{"formula": "underdense amorphous InGaZnO4 of density 5.53 g/cm³", "case": "Zn atom (bonded to 4 O; 2.99 Å from the defect) at an O vacancy (charge 0; the missing O was bonded to 1 In and 2 Ga; nearest metals Ga at 1.6 Å, In at 1.7 Å, Ga at 2.5 Å, Zn at 3.0 Å and Ga at 3.5 Å)", "xc": "r2SCAN", "remark": "not checked against measurements; a learned potential made the glass; with the core hole its sign may differ", "initial-state Zn 1s binding-energy shift (relative to its element's mean in the defect-free film) [eV]": -0.22, "initial-state Zn 1s binding-energy shift (relative to the same atom without the defect) [eV]": -0.14}
{"formula": "non-crystalline In–Ga–Zn oxide with [In]:[Ga]:[Zn] = 5:1:6", "case": "Zn atom (bonded to 4 O; 3.77 Å from the defect) at an O vacancy holding one H (charge -1; as H on metal; the missing O was bonded to 1 In, 1 Ga and 1 Zn; nearest metals Ga at 1.6 Å, In at 2.2 Å, Zn at 2.9 Å, In at 3.3 Å and In at 3.5 Å)", "xc": "r2SCAN", "remark": "not checked against measurements; a learned potential made the glass; it may ionize in a larger cell; metals trap two of the electrons, and in HSE06 such forms are almost never as stable as charge +1; without the cell's charged background, about 0.2 eV higher per unit of positive charge; with the core hole its sign may differ", "initial-state Zn 1s binding-energy shift (relative to its element's mean in the defect-free film) [eV]": -0.25, "initial-state Zn 1s binding-energy shift (relative to the same atom without the defect) [eV]": 0.06}
{"formula": "non-crystalline In–Ga–Zn oxide with [In]:[Ga]:[Zn] = 1:1:2", "case": "Zn atom (bonded to 4 O; 2.59 Å from the defect) at interstitial H (charge +1; as a hydroxyl; nearest metals Ga at 2.4 Å, Zn at 2.5 Å, Zn at 2.6 Å, Zn at 2.8 Å and Ga at 2.9 Å)", "xc": "r2SCAN", "remark": "not checked against measurements; a learned potential made the glass; without the cell's charged background, about 0.2 eV higher per unit of positive charge; with the core hole its sign may differ", "initial-state Zn 1s binding-energy shift (relative to its element's mean in the defect-free film) [eV]": 0.45, "initial-state Zn 1s binding-energy shift (relative to the same atom without the defect) [eV]": 0.44}
{"formula": "non-crystalline In–Ga–Zn oxide with [In]:[Ga]:[Zn] = 1:1:4", "case": "Zn atom (bonded to 4 O; 2.42 Å from the defect) at an O vacancy holding two H (charge 0; as two H on metals; the missing O was bonded to 1 In and 3 Zn; nearest metals Zn at 1.9 Å, Zn at 2.1 Å, Zn at 2.3 Å, In at 2.6 Å and Zn at 3.1 Å)", "xc": "r2SCAN", "remark": "not checked against measurements; a learned potential made the glass; with the core hole its sign may differ", "initial-state Zn 1s binding-energy shift (relative to its element's mean in the defect-free film) [eV]": -0.14, "initial-state Zn 1s binding-energy shift (relative to the same atom without the defect) [eV]": 0.11}
{"formula": "amorphous ternary oxide containing indium and zinc in a mole ratio of 1 to 5", "case": "Zn atom (bonded to 4 O; 2.57 Å from the defect) at interstitial H (charge +1; as a hydroxyl; nearest metals Zn at 2.4 Å, Zn at 2.4 Å, Zn at 2.6 Å, Zn at 2.7 Å and Zn at 2.7 Å)", "xc": "r2SCAN", "remark": "not checked against measurements; a learned potential made the glass; without the cell's charged background, about 0.2 eV higher per unit of positive charge; with the core hole its sign may differ", "initial-state Zn 1s binding-energy shift (relative to its element's mean in the defect-free film) [eV]": 0.07, "initial-state Zn 1s binding-energy shift (relative to the same atom without the defect) [eV]": 0.35}
{"formula": "amorphous ternary oxide containing gallium and zinc in a mole ratio of 1 to 5", "case": "Zn atom (bonded to 4 O; 3.93 Å from the defect) at an O vacancy holding one H (charge +1; as H on metal; the missing O was bonded to 1 Ga and 2 Zn; nearest metals Ga at 1.9 Å, Zn at 2.0 Å, Zn at 2.6 Å, Zn at 2.8 Å and Zn at 2.9 Å)", "xc": "r2SCAN", "remark": "not checked against measurements; a learned potential made the glass; includes a lasting rearrangement of the glass; without the cell's charged background, about 0.2 eV higher per unit of positive charge; with the core hole its sign may differ", "initial-state Zn 1s binding-energy shift (relative to its element's mean in the defect-free film) [eV]": -0.21, "initial-state Zn 1s binding-energy shift (relative to the same atom without the defect) [eV]": 0.07}
{"formula": "non-crystalline In–Ga–Zn oxide with [In]:[Ga]:[Zn] = 2:1:1", "case": "Zn atom (bonded to 4 O; 2.98 Å from the defect) at an O vacancy holding one H (charge +1; as H on metal; the missing O was bonded to 2 In and 1 Ga; nearest metals In at 2.1 Å, In at 2.4 Å, Zn at 2.6 Å, Ga at 2.7 Å and Zn at 3.1 Å)", "xc": "r2SCAN", "remark": "not checked against measurements; a learned potential made the glass; without the cell's charged background, about 0.2 eV higher per unit of positive charge; with the core hole its sign may differ", "initial-state Zn 1s binding-energy shift (relative to its element's mean in the defect-free film) [eV]": -0.46, "initial-state Zn 1s binding-energy shift (relative to the same atom without the defect) [eV]": -0.13}
{"formula": "amorphous ternary oxide containing indium and zinc in a mole ratio of 1 to 3", "case": "Zn atom (bonded to 4 O; 2.77 Å from the defect) at interstitial H (charge -1; as a hydroxyl; nearest metals Zn at 2.3 Å, Zn at 2.4 Å, In at 2.7 Å, Zn at 2.7 Å and Zn at 2.8 Å)", "xc": "r2SCAN", "remark": "not checked against measurements; a learned potential made the glass; it may ionize in a larger cell; metals trap two of the electrons, and in HSE06 such forms are almost never as stable as charge +1; without the cell's charged background, about 0.2 eV higher per unit of positive charge; with the core hole its sign may differ", "initial-state Zn 1s binding-energy shift (relative to its element's mean in the defect-free film) [eV]": 0.25, "initial-state Zn 1s binding-energy shift (relative to the same atom without the defect) [eV]": 0.00}
{"formula": "amorphous ternary oxide containing indium and zinc in a mole ratio of 1 to 1", "case": "Zn atom (bonded to 5 O; 3.67 Å from the defect) at interstitial H (charge +1; as a hydroxyl; nearest metals In at 2.6 Å, Zn at 2.6 Å, In at 2.7 Å, In at 2.9 Å and In at 3.0 Å)", "xc": "r2SCAN", "remark": "not checked against measurements; a learned potential made the glass; includes a lasting rearrangement of the glass; without the cell's charged background, about 0.2 eV higher per unit of positive charge; with the core hole its sign may differ", "initial-state Zn 1s binding-energy shift (relative to its element's mean in the defect-free film) [eV]": 0.21, "initial-state Zn 1s binding-energy shift (relative to the same atom without the defect) [eV]": 0.23}
{"formula": "non-crystalline In–Ga–Zn oxide with [In]:[Ga]:[Zn] = 5:1:3", "case": "Zn atom (neighbours O at 1.93, 1.97, 2.01 and 2.02 Å; nearest metal In at 3.05 Å; 2.17 Å from the defect) at interstitial H (charge +1; as a hydroxyl; nearest metals Zn at 2.2 Å, Ga at 2.5 Å, In at 2.7 Å, In at 2.7 Å and In at 2.7 Å)", "xc": "r2SCAN", "remark": "not checked against measurements; a learned potential made the glass; the structure isn't a minimum in HSE06; without the cell's charged background, about 0.2 eV higher per unit of positive charge; with the core hole its sign may differ", "initial-state Zn 1s binding-energy shift (relative to its element's mean in the defect-free film) [eV]": 0.23, "initial-state Zn 1s binding-energy shift (relative to the same atom without the defect) [eV]": 0.50}
{"formula": "amorphous In-Ga-Zn oxide (In:Ga:Zn = 1:4:1)", "case": "Zn atom (bonded to 5 O; 2.40 Å from the defect) at an O vacancy holding one H (charge -1; as H on metal; the missing O was bonded to 3 Ga; nearest metals Ga at 1.8 Å, Ga at 2.0 Å, Ga at 2.3 Å, In at 2.8 Å and Ga at 2.9 Å)", "xc": "r2SCAN", "remark": "not checked against measurements; a learned potential made the glass; metals trap two of the electrons, and in HSE06 such forms are almost never as stable as charge +1; includes a lasting rearrangement of the glass; without the cell's charged background, about 0.2 eV higher per unit of positive charge; with the core hole its sign may differ", "initial-state Zn 1s binding-energy shift (relative to its element's mean in the defect-free film) [eV]": -0.14, "initial-state Zn 1s binding-energy shift (relative to the same atom without the defect) [eV]": -0.01}
{"formula": "amorphous ternary oxide containing gallium and zinc in a mole ratio of 1 to 2", "case": "Zn atom (bonded to 5 O; 2.57 Å from the defect) at interstitial H (charge -1; as a hydroxyl; nearest metals Ga at 2.4 Å, Zn at 2.5 Å, Zn at 2.5 Å, Zn at 2.6 Å and Zn at 3.0 Å)", "xc": "r2SCAN", "remark": "not checked against measurements; a learned potential made the glass; it may ionize in a larger cell; metals trap two of the electrons, and in HSE06 such forms are almost never as stable as charge +1; without the cell's charged background, about 0.2 eV higher per unit of positive charge; with the core hole its sign may differ", "initial-state Zn 1s binding-energy shift (relative to its element's mean in the defect-free film) [eV]": -0.10, "initial-state Zn 1s binding-energy shift (relative to the same atom without the defect) [eV]": 0.10}
{"formula": "amorphous Ga-Zn oxide (Ga:Zn = 1:1)", "case": "Zn atom (bonded to 3 O; to 4 O without the defect; 2.50 Å from the defect) at an O vacancy (charge 0; the missing O was bonded to 1 Ga and 3 Zn; nearest metals Ga at 1.6 Å, Zn at 1.8 Å, Zn at 2.5 Å, Zn at 2.7 Å and Ga at 3.6 Å)", "xc": "r2SCAN", "remark": "not checked against measurements; a learned potential made the glass; with the core hole its sign may differ", "initial-state Zn 1s binding-energy shift (relative to its element's mean in the defect-free film) [eV]": 0.61, "initial-state Zn 1s binding-energy shift (relative to the same atom without the defect) [eV]": 0.59}
{"formula": "non-crystalline In–Ga–Zn oxide with [In]:[Ga]:[Zn] = 1:3:6", "case": "Zn atom (bonded to 6 O; to 4 O without the defect; 2.48 Å from the defect) at interstitial H (charge +1; as a hydroxyl; nearest metals Ga at 2.3 Å, Zn at 2.5 Å, In at 2.6 Å, In at 2.9 Å and Ga at 2.9 Å)", "xc": "r2SCAN", "remark": "not checked against measurements; a learned potential made the glass; without the cell's charged background, about 0.2 eV higher per unit of positive charge; with the core hole its sign may differ", "initial-state Zn 1s binding-energy shift (relative to its element's mean in the defect-free film) [eV]": -0.28, "initial-state Zn 1s binding-energy shift (relative to the same atom without the defect) [eV]": 0.03}
{"formula": "amorphous ternary oxide containing indium and zinc in a mole ratio of 1 to 2", "case": "Zn atom (bonded to 5 O; 3.01 Å from the defect) at an O vacancy (charge +2; the missing O was bonded to 4 In; nearest metals In at 2.1 Å, In at 2.2 Å, In at 2.4 Å, In at 2.8 Å and Zn at 3.0 Å)", "xc": "r2SCAN", "remark": "not checked against measurements; a learned potential made the glass; includes a lasting rearrangement of the glass; without the cell's charged background, about 0.2 eV higher per unit of positive charge; with the core hole its sign may differ", "initial-state Zn 1s binding-energy shift (relative to its element's mean in the defect-free film) [eV]": -0.07, "initial-state Zn 1s binding-energy shift (relative to the same atom without the defect) [eV]": 0.06}
{"formula": "amorphous In-Ga-Zn oxide (In:Ga:Zn = 2:1:2)", "case": "Zn atom (with a share of the trapped electrons; neighbours O at 1.94, 1.98 and 2.21 Å; nearest metal In at 2.71 Å; 4.77 Å from the defect) at interstitial H (charge -1; as a hydroxyl; nearest metals In at 2.6 Å, Zn at 2.7 Å, In at 2.7 Å, In at 2.7 Å and In at 2.8 Å)", "xc": "r2SCAN", "remark": "not checked against measurements; a learned potential made the glass; it may ionize in a larger cell; metals trap two of the electrons, and in HSE06 such forms are almost never as stable as charge +1; includes a lasting rearrangement of the glass; without the cell's charged background, about 0.2 eV higher per unit of positive charge; with the core hole its sign may differ", "initial-state Zn 1s binding-energy shift (relative to its element's mean in the defect-free film) [eV]": 0.36, "initial-state Zn 1s binding-energy shift (relative to the same atom without the defect) [eV]": 0.53}
{"formula": "non-crystalline In–Ga–Zn oxide with [In]:[Ga]:[Zn] = 1:2:1", "case": "Zn atom (bonded to 4 O; 3.58 Å from the defect) at interstitial H (charge -1; as a hydroxyl; nearest metals Ga at 2.5 Å, Ga at 2.6 Å, Ga at 2.6 Å, In at 2.7 Å and Ga at 3.4 Å)", "xc": "r2SCAN", "remark": "not checked against measurements; a learned potential made the glass; metals trap two of the electrons, and in HSE06 such forms are almost never as stable as charge +1; includes a lasting rearrangement of the glass; without the cell's charged background, about 0.2 eV higher per unit of positive charge; with the core hole its sign may differ", "initial-state Zn 1s binding-energy shift (relative to its element's mean in the defect-free film) [eV]": -0.17, "initial-state Zn 1s binding-energy shift (relative to the same atom without the defect) [eV]": 0.13}